Calculated properties

According to r2SCAN+rVV10, a Cl atom (in ClMoO2; bonded to Mo; accepting an H bond from N) of the adsorbed product of the step N-H* + MoO2Cl2 → N-MoO2Cl* + HCl on aminated m-HfO2(001) surface with bridging NH2 and bridging OH coverages of 3.8 and 3.8 nm⁻², respectively (adsorbed at an areal density of 0.95/nm²) (remark: the surface is metastable, as it has a lower form; the product may have lower forms) has a bond length d(Cl-Mo) of 2.36 Å, a length of the hydrogen bond accepted from nitrogen, measured between H and the acceptor of 2.44 Å and a vertical distance above the highest heavy atom of the adsorbate-free surface of 1.7 Å.

At the r2SCAN+rVV10 level, a Cl atom (in Cl3Mo; bonded to Mo, and to Co of the surface; one of 2 alike) of the adsorbed product of the step MoCl4* → MoCl3* + Cl* (earlier: MoCl5 dissociates at its bond to Cl) on bare Co(0001) slab (adsorbed at an areal density of 1.19/nm²) (remark: the product may have lower forms) shows a bond length d(Cl-Mo) of 2.34 Å, a r(Cl_ads–Co_surf) of 2.44 Å and a vertical distance above the highest heavy atom of the adsorbate-free surface of 2.6 Å.

At the r2SCAN+rVV10 level, a Cl atom (in Cl4Mo; bonded to Mo, and to 2 Ni of the surface) of reacted MoCl5 (split into Cl4Mo (on Ni and Si) and Cl (on Si)) on bare NiSi (010) substrate (Pnma axes, b < a, c) (adsorbed at an areal density of 0.89/nm²) (remark: the thin slab distorts; the surface is metastable, as it has a lower form; other products may be lower) shows a bond length d(Cl-Mo) of 2.44 Å, a smallest r(Cl–Ni) to a substrate atom of 2.53 Å, a d_max(Cl–Ni_surf) of 2.60 Å and a vertical distance above the highest heavy atom of the adsorbate-free surface of 2.2 Å.

At the r2SCAN+rVV10 level, a Cl atom (bonded to Mo) of intact adsorbed MoCl5 on bare (110) face of NiAl (adsorbed at an areal density of 1.08/nm²) (remark: may be in another magnetic state) shows a bond length d(Cl-Mo) of 2.34 Å and a vertical distance above the highest heavy atom of the adsorbate-free surface of 4.7 Å.

According to r2SCAN+rVV10, a Cl atom (in Cl3MoO; bonded to Mo; one of 3 alike) of the adsorbed product of the step O-H* + MoOCl4 → O-MoOCl3* + HCl on (101) face of alpha-cristobalite SiO2 carrying 4.9 hydroxyls per square nanometre as single silanols (adsorbed at an areal density of 0.61/nm²) (remark: the product may have lower forms) has a bond length d(Cl-Mo) of 2.32 Å and a vertical distance above the highest heavy atom of the adsorbate-free surface of 2.7 Å.

According to r2SCAN+rVV10, a Cl atom (in Cl3Mo; bonded to Mo, and to 2 Mo of the surface) of the adsorbed product of the step MoCl4* → MoCl3* + Cl* (earlier: MoCl5 dissociates at its bond to Cl) on bare Mo(110) slab (adsorbed at an areal density of 0.89/nm²) (remark: the product may have lower forms) has a bond length d(Cl-Mo) of 2.58 Å, a smallest r(Cl–Mo) to a substrate atom of 2.59 Å, a d_max(Cl–Mo_surf) of 2.64 Å and a vertical distance above the highest heavy atom of the adsorbate-free surface of 2.3 Å.

At the r2SCAN+rVV10 level, a Cl atom (bonded to Mo, and to Ru of the surface) of intact adsorbed MoOCl4 on bare RuAl(110) (coverage 1.00 per nm²) (remark: at best metastable, as a reacted form is lower) shows a bond length d(Cl-Mo) of 2.49 Å, a r(Cl_ads–Ru_surf) of 2.43 Å and a vertical distance above the highest heavy atom of the adsorbate-free surface of 2.4 Å.

At the r2SCAN+rVV10 level, a Cl atom (bonded to Mo, and to Ti of the surface; one of 4 alike) of intact adsorbed MoCl5 on bare TiN(100) (coverage 0.86 per nm²) (remark: may be in another magnetic state) shows a bond length d(Cl-Mo) of 2.45 Å, a r(Cl_ads–Ti_surf) of 2.43 Å and a vertical distance above the highest heavy atom of the adsorbate-free surface of 2.4 Å.